Pt deposition on the (111) face of Pt via thermal ALD half-cycles of Pt(acac)2 and H$_2$O$_2$, doses: 10 Pa for 2 s then 100 Pa for 10 s, with 5 s purges, acac: acetylacetonate | a mean-field microkinetic model on optB88-vdW//rev-vdW-DF2 (worse than guessing on published processes) (remark: this model missed its lab check; the model has no sink for the precursor's carbon, so any that stays limits growth; saturation is unsure, as dense layers rebuild the surface; self-limited growth, with solid C favoured) | net GPC (Pt, 100 °C) 1.3 atoms/nm²